According to rev-vdW-DF2, 3R-TaS2 [R3m] (+2% biaxial strain in the (0001) plane) has a DOS within ~0.2 eV of E<sub>F</sub> of 0.835 states/eV per atom, an avg. Fermi velocity v<sub>F</sub> of 2.480 10⁵ m/s, an E<sub>strain</sub> of 12.91 meV per atom and a mean in-plane stress σ<sub>∥</sub> (positive = tensile) of 5.153 GPa.
At the r2SCAN+D3(BJ) level, TiTaCSe2 [P3m1] shows a DOS within ~0.2 eV of E<sub>F</sub> of 0.330 states/eV per atom.
According to rVV10, HgSbS<sub>3</sub> [Cmc2<sub>1</sub>] has an E<sub>form</sub> of -0.17 eV per atom.
At the r²SCAN level, Nb<sub>2</sub>Pt<sub>3</sub>Zn [P4/mmm] shows a DOS within ~0.4 eV of E<sub>F</sub> of 0.445 states/eV per atom and a largest normal-mode wavenumber at the simulation cell's Brillouin-zone center of 238.9 cm⁻¹.
According to PET-OMat-S (machine-learned potential), Li<sub>3</sub>Ga [Fm-3m] has a V/N of 16.0 Å³/atom.
At the r²SCAN level, Nb<sub>5</sub>WC<sub>3</sub>N<sub>3</sub> [P3m1] shows a room-temperature resistivity of 32.0 μΩ cm.
At the PBEsol level, ordered Mg<sub>0.5</sub>Hg<sub>0.5</sub>Se [P3m1] shows a wavenumber of the lowest-lying optical phonon at the Brillouin zone centre (negative if imaginary) of 19.48 cm⁻¹.
At the HSE06 level, B2 RhIn (+1.6% biaxial strain in (110), no Poisson relaxation) shows a wavenumber of the lowest-lying optical phonon at the Brillouin zone centre (negative if imaginary) of 152.0 cm⁻¹.